First-principles data

| Compound | Symmetry | Theory | Result |
|---|---|---|---|
| Y3Sc4Ir4 | Immm | r2SCAN | yttrium 4d density of states at the Fermi energy per eV per yttrium atom 0.57; scandium 3d density of states at the Fermi energy per eV per scandium atom 0.60; iridium 5d density of states at the Fermi energy per eV per iridium atom 0.16 |
| TeTi2Zr | Cmcm | r2SCAN | reflectance at 450 nm 49 %; reflectance at 550 nm 50 %; reflectance at 633 nm 52 %; reflectance at 650 nm 52 % |
| CHf6P2 | P2_1/c | r2SCAN | number of electrons in occupied 5d states per Hf atom 3.1; occupied Hf 5d band center relative to the Fermi level -2.44 eV; number of electrons in occupied 2p states per C atom 3.3; occupied C 2p band center relative to the Fermi level -3.65 eV; number of electrons in occupied 3p states per P atom 3.7; occupied P 3p band center relative to the Fermi level -4.57 eV |
| AlCs6K3Sb4 | P6_3/mmc | r2SCAN+rVV10 | in-plane electron effective mass m*ab 0.31 m0; me* along c 1.4 m0 |
| C9H10N2O4 | P-1 | r2SCAN+rVV10 | volume 8.6 Å³ per atom |
| Cd2SnSiP4 | I-4 | r2SCAN | dE_g/dP 87.0 meV/GPa; theoretical change in band gap per unit volumetric strain -6.35 eV; theoretical direct band gap deformation potential ∂Eg,dir/∂ln V -6.35 eV; incompressibility K 73.0 GPa |
| BaMo6S3Te3 | P-6 | r2SCAN+rVV10 | real dielectric function ε1(633 nm) 20; ε″(633 nm) 7.2 |
| Ag3IrY4 | R-3m | r2SCAN | unscreened plasma energy of the conduction electrons 4.51 eV; minimum unscreened plasma energy over polarizations 4.33 eV; first (lowest) plasmon energy 11.82 eV; Q_LSP (−ε′/ε″) at 633 nm 0.39; fraction of incident sunlight absorbed by an opaque specimen 42 %; light transmittance τv of a 10 nm layer 48 % |
| Al4Ni2ScZr | Amm2 | r2SCAN | shear modulus G 83.8 GPa; modulus of elasticity in tension 206 GPa; Poisson coefficient 0.23; volumetric mass density 4.79 g/cm³; incompressibility K 126 GPa; universal anisotropy factor AU 0.50 |
| In5NbSc6 | Cmmm | r2SCAN | elastic constant C44 65.1 GPa; elastic constant C55 65.7 GPa; elastic constant C66 14.6 GPa |
| CuPdTi2 | P4/mmm | r2SCAN | formation energy from the elements -0.30 eV per atom |
| GaTiZr | P4/nmm | r2SCAN | position of the reflectivity dip 480 nm; R_min at the reflectivity dip 46 % |